Calculated properties

formula  space group  functional  calculated lowest direct bandgap [eV]
Ba4As2Te  #81  HSE06  1.66